First-principles data

Crystal	Symmetry	Case	Method	Result
wurtzite gallium nitride	P63mc	P–Mn complex (P(N)–Mn(Ga)), charge 0, C3v symmetry, local vibrational mode: the highest of 2, mainly a stretch of Mn-P, in a phonon gap	r2SCAN	fractional contribution of the defect's phosphorus atom to the kinetic energy of the mode 0.71; fraction of the mode's kinetic energy on a Mn atom 2.21 Å from the defect's P atom 0.15; largest single-atom fractional contribution to the mode kinetic energy among the 3 Ga neighbors 2.23 Å away from the P of the defect 0.03; squared amplitude of the normalized mass-weighted eigenvector on a Ga atom 2.23 Å from the defect P, 2nd largest of 3 such values 0.03; fraction of the mode's kinetic energy on a Ga atom 2.23 Å from the defect's P atom (3rd largest fraction among 3 such atoms) 0.02; tilt of the defect P atom's oscillation direction away from the c-axis 2 deg
zinc-blende InP	F-43m	Be on In's site next to O on P's site, charge +2, Cs symmetry, local vibrational mode: the 8th highest of 8 found about its light atoms, in a phonon gap	r2SCAN	fraction of the mode's kinetic energy on a P atom 1.60 Å from the defect's O atom 0.23; fractional contribution of the defect's oxygen atom to the kinetic energy of the mode 0.19; fractional contribution of the defect's beryllium atom to the kinetic energy of the mode 0.10; modal KE fraction (nearby In, higher value of 2) 0.08; squared amplitude of the normalized mass-weighted eigenvector on a nearby In atom (smaller value of 2 such atoms) 0.07; fraction of the mode's kinetic energy on a P atom 2.16 Å from the defect's Be atom (larger fraction of 2 such atoms) 0.07